When the (10-13) surface plane of Hf2Zr3N4 in No. 164 is calculated with RPBE (remark: on (10−13), next to Zr), the RPBE activation energy for CO* dissociation is 0.42 eV and the final-state energy EFS for CO dissociation (adjacent fragments, RPBE) is -6.12 eV. When the (110) surface of Mo3Co2N in P4132 is calculated with RPBE (remark: on the Co side of (110), next to Co and Mo), the RPBE activation energy for CO* dissociation is 0.64 eV, the ETS for CO dissociation in RPBE is -1.32 eV and the final-state energy EFS for CO dissociation (adjacent fragments, RPBE) is -2.65 eV. When the (010) surface plane of CrB-type niobium monoboride is calculated with RPBE (remark: on (010), C next to B and Nb, O to Nb), the RPBE activation energy for CO* dissociation is 0.53 eV, the ETS for CO dissociation in RPBE is -2.39 eV and the final-state energy EFS for CO dissociation (adjacent fragments, RPBE) is -2.77 eV. When the (10-13) surface of Sc2Hf3N4 in P-3m1 is calculated with RPBE (remark: on (10−13), next to Hf), the RPBE activation energy for CO* dissociation is 0.33 eV and the final-state energy EFS for CO dissociation (adjacent fragments, RPBE) is -5.69 eV.